Simulation summary

compound; case; functional; remark; solution energy (taking up rutile GeO2 and giving off monoclinic HfO2) [eV per Ge]; change on doping in the vacuum-level step (face with the higher vacuum level before doping minus face with the lower vacuum level before doping) [eV]
freestanding (001)-oriented monoclinic Hf0.5Zr0.5O2 (P21/c) thin film with a thickness of 6 cation layers; Hf and Zr in alternate planes, 2×1 cell, bare, doped with 1 Ge for Hf per 53 Å² cell, dopants in the second cation layer at the face with the lower vacuum level before doping; PBEsol on r2SCAN+rVV10 geometries; not checked against measurements; 0.483; -0.10